| crystal | system | functional | remark | quadrupole coupling C_Q of ¹⁷O [MHz] | field-gradient asymmetry η |
|---|---|---|---|---|---|
| low-density a-InGaZnO4 model with ρ = 5.53 g·cm⁻³ | O atom (bonded to 2 Ga and 1 Zn; 3.85 Å from the defect) at interstitial H (charge -1; as a hydroxyl; nearest metals Ga at 2.4 Å, In at 2.6 Å, In at 2.7 Å, Ga at 2.7 Å and Ga at 2.9 Å) | r²SCAN | such values missed their lab check; a learned potential made the glass; metals trap two of the electrons, and in HSE06 such forms are almost never as stable as charge +1 | 6.03 | 0.04 |